Calculated properties

DLPNO-CCSD(T)/CBS//B3LYP-D4 plus ωB97M-V/SMD solvation gives Si-B bond cleavage of the [SiF3-BH3]⁻ cluster (model of Si:B) by OH⁻ (aq) (associative pathway, 3 additional explicit waters, etchant concentration 1 mol/L) (remark: this method missed its lab check; in ωB97M-V/SMD it lies below a neighboring minimum, so is no barrier from that side; continuum solvation is poor at so high a charge) a ΔG(isolated reactants → Si–B cleavage TS4) at 25 °C of 3.1 kJ mol⁻¹. r2SCAN gives the Bi_Hf defect in zircon-type HfO4Si (charge state +1) (remark: such values missed their lab check; the frozen core may make Si's shifts 10 to 20% too large) a Si 2p binding-energy shift from the defect-free crystal in the initial-state approximation (average of 2 atoms 3.0 Å from the defect center) of 0.50 eV and a Si 2p binding-energy shift from the defect-free crystal in the initial-state approximation (average of 4 atoms 3.6 Å from the defect center) of 0.46 eV. r2SCAN gives the Se_S–O_S complex in 2H-MoS2 [P63/mmc, hexagonal] (2H polytype, at the measured lattice, charge 0, atom: Se with 3 Mo at 2.51 to 2.54 Å, 5 S at 3.12 to 3.23 Å and 1 O at 3.19 Å, part of the defect) a net Bader charge on Se in the ground state of -0.42 e. r2SCAN ΔSCF predicts that an O atom (bonded to 1 H at 0.99 Å, 1 Ti at 2.04 Å and 2 Hf at 2.25 to 2.51 Å; bonded to the added H; 2.2 Å into the monoclinic HfO2(010) from the electrode's outer plane) at interstitial H (2.1 Å into the monoclinic HfO2(010) from the electrode's outer plane) in a stack of O-enriched TiN(001)/monoclinic HfO2(010)/TiN(001) heterostructure (O excess of 7.5 nm⁻²) (remark: atoms' shifts narrowly missed their lab check; one small model of the interface; the oxide's binding energies are probably too high) has an O 1s core-electron binding energy (CEBE) from the Fermi level, with one-line calibration to experiment of 531.18 eV. PBE0-D3(BJ)//ωB97X-D3(BJ) predicts that the gas-phase ion-pair formation e⁻ + HfCl2(NMe2)2 → HfCl2(NMe2)⁻ + NMe2⁺ (rearranged) + e⁻ (remark: not checked against measurements) has a thermochemical threshold Eth(0 K) of 9.18 eV. r2SCAN with semicore states predicts that an In atom (bonded to 6 O at 2.07 to 2.48 Å) in amorphous In-Ga-Zn-O (In:Ga:Zn = 2:1:3) (melt-quench model no. 5, without defects) (remark: such values missed their lab check, which had only other elements; a learned potential made the glass) has a quadrupole coupling constant C_Q of ¹¹⁵In of 190 MHz. HSE06 predicts that hydrogen interstitial defect in amorphous In-Sn-Zn oxide of metal composition In:Sn:Zn = 3:1:2 (EF − E_CBM = 0, Δμ = 0 with respect to ½H2) (remark: a learned potential made the glass; not checked against measurements) has a sample-to-sample standard deviation of the lowest-energy-site formation energy, charge state +1 of 0.10 eV and a standard deviation among samples of the energy of formation at the energetically most favourable site for charge -1, considering only hydridic H at charge -1 of 0.09 eV. rev-vdW-DF2 gives the reaction CH2OH* → CHOH* + H* on Mo/Si-terminated tetragonal MoSi2(110) (remark: not checked against measurements) a reaction energy for separately adsorbed reactants and products of 0.19 eV. HSE06 gives Al on Ga's site next to P on N's site in wurtzite GaN [P63mc] (net spin 1 μB at charge +1 and 0 μB at charge 0) (remark: the pair isn't bound at some charges; from an extrapolated curve; such values missed their lab check) a Franck–Condon shift dFC in charge state +1, from the geometry of charge state 0 of 0.35 eV and a S (q = +1, from the q = 0 geometry) of 7.7. RPBE on rescaled r2SCAN geometries predicts that a substrate-free layer, 0.87 nm thick, parallel to the (110) plane of Al3Ru2 [I4/mmm, tetragonal] (number of atomic layers N = 4) (remark: not checked against measurements) has an energy ΔE above the bulk crystalline phase (T = 0 K) of 0.368 eV atom⁻¹ and an excess energy per unit nominal surface area at 0 K of 1.85 J/m². r2SCAN predicts that Al on Ti's site in amorphous Ti42C17N41 (mean over sites) (remark: not checked against measurements; a learned potential made the glass; only 2 sites gave a value; sites were chosen for an easy hop of the host's atom) has a binding energy to a neighboring Ti vacancy (positive = attractive) of 0.20 eV and a relative activation energy for vacancy hopping vs Ti (barrier difference less binding) of -0.54 eV. r2SCAN molecular dynamics predicts that one impact of a neutral 25 eV Ar atom on Si(100)-(2×1) bearing one Cl on each dimer atom, 6.8 per nm² of these then exchanged for F (normal incidence, aimed 0.1 Å from the highest Si atom, on a line passing 0.59 Å from an F 1.5 Å above the top and 0.10 Å from an Si at the top, slab at 0 K, depths below the host's highest atom, negative above it) (remark: one trajectory, not a mean) has a potential energy change ΔV at 1.2 fs along the trajectory of -0.01 eV, a potential energy change ΔV at 7.1 fs along the trajectory of 0.13 eV, a potential energy change ΔV at 13 fs along the trajectory of 1.76 eV, a potential energy change ΔV at 20.4 fs along the trajectory of 8.44 eV, a potential energy change ΔV at 30.5 fs along the trajectory of 2.39 eV and a potential energy change ΔV at 43.4 fs along the trajectory of 5.41 eV. HSE06 on r2SCAN geometries predicts that an In atom (bonded to 6 O; 3.74 Å from the defect) at interstitial H (charge +1; as a hydroxyl; nearest metals Ga at 2.4 Å, Zn at 2.4 Å, Zn at 2.6 Å, In at 2.6 Å and In at 2.7 Å) in amorphous In-Ga-Zn-O (In:Ga:Zn = 3:2:1) (remark: such values missed their lab check, which had only other elements; a learned potential made the glass) has a quadrupole coupling constant C_Q of ¹¹⁵In of -180 MHz. r2SCAN+rVV10 gives the reaction O-Al(OH)(OiPr)* + H2O → O-Al(OH)2* + iPrOH (co-reactant's ligand exchange; following O-H* + AlMe2(OiPr) → O-AlMe(OiPr)* + CH4 and then O-AlMe(OiPr)* + H2O → O-Al(OH)(OiPr)* + CH4; the grafted Al is bonded to one O and one OH of the surface) on α-cristobalite SiO2(101) with 4.9 single silanols per nm² (1.63 nm² cell) a TS bond length of the new Al-O bond of 1.81 angstrom, a H-O distance at the transition state (a bond that the reaction forms, shorter of two) of 1.14 Å, a H-O distance at the transition state (a bond that the reaction forms, longer of two) of 1.28 Å, an interatomic O-H distance at the TS for the shorter of two bonds that break of 1.14 angstrom, an interatomic O-H distance at the TS for the longer of two bonds that break of 1.30 angstrom and a saddle-point distance R(Al···O) of the bond broken in the reaction of 1.84 angstrom. r2SCAN on HSE06 geometries gives C on O's site next to Ga on Al's site in α-Al2O3 [R-3c] (charge 0, spin 1, about C1 symmetry) (remark: such values missed their lab check; not corrected for spin contamination) a spin-spin contribution to the zero-field splitting D of 21835 MHz and a magnitude of the transverse zero-field splitting from dipolar spin-spin coupling alone of 184 MHz. r2SCAN with semicore states gives an O atom (bonded to 3 Ga at 1.85 to 1.99 Å) in amorphous In-Ga-Zn-O (In:Ga:Zn = 1:4:1) (melt-quench model no. 5, without defects) (remark: such values missed their lab check; a learned potential made the glass) a nuclear quadrupole coupling constant C_Q of ¹⁷O of 4.81 MHz. HSE06 gives N on O's site near the interface of SiO2 on the polar faces of Al0.25Ga0.75N (5.6 Å into the amorphous SiO2 from interface 1, the metal face, (0001), of Al0.25Ga0.75N against SiO2, at a site bonded to 2 Si) (remark: one site in one model; this method missed its lab check) a vertical transition level relative to the valence band maximum of Al0.25Ga0.75N, q = 0 → -1 of 3.87 eV, a Franck-Condon relaxation energy in charge state -1 after the vertical transition from 0 of 1.33 eV, a vertical transition level relative to the valence band maximum of Al0.25Ga0.75N, q = -1 → 0 of 1.27 eV, a Franck-Condon relaxation energy in charge state 0 after the vertical transition from -1 of 1.27 eV and a configuration-coordinate difference ΔQ between the 0 and -1 charge states of 2.0 amu^½ Å. optB88-vdW on rev-vdW-DF2 geometries predicts that an ordered monolayer of the phosphonic acid C4H11O3P (R-PO(OH)2 → RPO3H* + ½ H2, R = butyl) on unmodified rhodium (111) (remark: not checked against measurements; a small difference, which magnifies errors) has an energy change per molecule added on taking the packing density from 3.22 to 4.02 per nm² (negative if energy is released) of -2.0 eV and an energy change per molecule added on taking the packing density from 4.02 to 4.60 per nm² (negative if energy is released) of -1.9 eV. DD-PBE0 on HSE06 geometries gives Mo on Ti's site in rutile TiO2 [P42/mnm] (charge 0, spin 1, about C2h symmetry, nucleus: Mo with 6 O at 1.97 to 2.05 Å, part of the defect and with the most spin) a Voronoi spin population of the atom of 1.422 electrons. PBEsol ΔSCF on r2SCAN+rVV10 geometries gives a C atom (in C5H5; bonded to H and 2 C, and to 2 W of the surface) of the adsorbed product of the step CoCp2 → Co(C5H5)* + C5H5* on W(110) (clean surface) (adsorbed at a surface density of 0.88 × 10¹⁴ per cm²) (remark: its lab check passed, but had no case like this; the product may have lower forms) an EB(C 1s) (EF = 0, calibrated to one experimental line) of 284.41 eV. r2SCAN+rVV10//rev-vdW-DF2 gives dissociation of adsorbed Si3H8 into SiH3SiH2SiH2* and H* on the Co/Si-terminated (100) surface of CoSi at an EtCp precoverage of 1.9 nm⁻² (lateral cell area: 1.56 nm²) (remark: the same calculation in rev-vdW-DF2 missed its lab check on clean surfaces' barriers; it may split as it lands; the barrier may be too low, as DFT didn't follow the whole path; the slab's lower magnetic state isn't used) an intrinsic activation energy of the surface step, from the adsorbed reactant of 0.54 eV. r2SCAN+rVV10//rev-vdW-DF2 gives TaNI4* + H* → TaNI3* + HI* on the N-terminated ε-TaN(10-11) surface (remark: this method puts whole depositions too far uphill) a reaction energy for separately adsorbed reactants and products of 1.20 eV. PBE0-D3(BJ)//ωB97X-D3(BJ) predicts that the gas-phase dissociative electron attachment e⁻ + Cr(C2H4)(CO)5 → Cr(C2H4)(CO)4⁻ + CO (remark: not checked against measurements) has a thermochemical threshold Eth(0 K) of -0.17 eV. PBEsol gives Ruddlesden-Popper Sr4Ti3O10 with 1 La for Sr and 1 Na for Sr in 2 formula units (lowest arrangement found, stress-free, space group P1, the ideal Ruddlesden-Popper cell's axes a ≤ b, single domain at 0 K and fixed strain) (remark: the same calculation in r2SCAN+rVV10 missed its lab check; the Ruddlesden-Popper cell can't hold tilts that may lower it; the cell is polar, so this may be a frozen ferroelectric's response) a smallest eigenvalue of the static dielectric tensor of 27.8, an intermediate principal value of the static permittivity tensor of 135 and a static dielectric constant κ along the highest-permittivity principal axis of 160. HSE06 gives the F_i–Hf_In complex in bixbyite In2O3 (charge +1, spin 1/2, on the In site with 6 O at a mean 2.19 Å, about C1 symmetry, nucleus: In with 6 O at 2.09 to 2.23 Å, 2.13 Å from the atom with the most spin) (remark: a lower, rearranged state exists; the isotropic part lacks core polarization) an A(¹¹⁵In) principal value (smallest in magnitude) of -86.7 MHz, a principal ¹¹⁵In hyperfine coupling constant of intermediate magnitude of -89.1 MHz and a largest-magnitude principal component of the indium-115 hyperfine interaction of -94.5 MHz. HSE06 gives the C_i–C_Si complex in 4H-CSi (4H polytype, charge -1, spin 1/2, on the quasi-cubic site of Si, about Cs symmetry, nucleus: Si with 4 C at 1.88 Å, 2.72 Å from the atom with the most spin, mean of 2 alike) (remark: the isotropic part lacks core polarization) an eigenvalue of A(²⁹Si) closest to zero of -60.9 MHz, an intermediate-magnitude principal value of the ²⁹Si hyperfine tensor of -61.3 MHz and a ²⁹Si HF tensor principal value Aii (largest in magnitude) of -71.9 MHz. RPBE on r2SCAN+rVV10 geometries predicts that a short-circuited W(110)/ZrO2(001)/W(110) capacitor with a polar Pca2_1 film (8 cation planes thick, bcc W strained to fit the film, abrupt single-domain model, polarization counted from cubic fluorite, with 1 O added for each outermost cation at its top interface, polarized toward the top interface) (remark: not checked against measurements) has a Δ(E_CBM − EF) at the top interface relative to the stoichiometric termination of -0.58 eV. rev-vdW-DF2 gives an ordered monolayer of the amine C18H39N (R-NH2 → RNH2*, R = octadecyl) on unmodified copper (110) (Γ = 3.72 molecules nm⁻², 1/cell) (remark: not checked against measurements) a Φ_bare of 4.73 eV. rev-vdW-DF2 predicts that atomic Cu adsorbed on Al-terminated θ-CuAl2(001) precovered with 19.2 H per nm² (lateral cell area: 1.46 nm²) has a d(Cu_ads–Al_surf), shortest of 2.47 angstrom and a shortest bond from adsorbate Cu to surface Cu of 2.52 angstrom. ωB97M-V/C-PCM//B3LYP-D4 predicts that the H2O2-mediated scission of Ge-O in Ge(OH)3-OH, in water, with H2O2 keeping its O-O bond (associative pathway, 3 additional explicit waters, etchant concentration 1 mol/L) (remark: this method missed its lab check) has a Gibbs free energy of the reactant complex relative to the separated reactants at 25 °C of 19.6 kJ mol⁻¹ and a Gibbs free energy change for forming the third intermediate (adduct) from the isolated reactants at 25 °C of 33.7 kJ mol⁻¹. PBEsol on r2SCAN geometries predicts that the Zn_Mo defect in Mo3Si [Pm-3n, cubic] (remark: not checked against measurements) has a Zn impurity formation energy, referenced to bulk Zn and bulk Mo of 1.93 eV. r2SCAN+rVV10 gives the reaction Sn (adatom) + Si (top layer) → Sn (top layer) + Si (adatom) (an adatom's exchange into the top layer) on clean Si0.75Ge0.25(001)-2×1, strained to the lattice of Si (−1.0%) (2.36 nm² cell) (remark: its electronic state is in doubt; one random arrangement of the alloy) a ZPE correction to Ea of -0.02 eV.